Computed values

According to r²SCAN ΔSCF on r²SCAN+rVV10 geometries, a surface Hf atom (bonded to 5 O, and to O of the adsorbate; 0.9 Å below the adsorbate-free surface's top heavy atom) beside reacted acetic acid (split into C2H3O (on Hf and O) and OH (on Hf)) on bare monoclinic HfO2(001) (coverage 0.95 per nm²) (remark: its lab check passed, but had no case like this; the surface is metastable, as it has a lower form; other products may be lower; less sure for a transition metal in a compound) has a ΔBE(Hf 4f7/2) vs. the substrate peak of -0.11 eV, an initial-state contribution to the Hf 4f7/2 core-level shift relative to the substrate peak of -0.31 eV and a Hf 4f7/2 core-level shift from the substrate line (final-state part only) of 0.20 eV.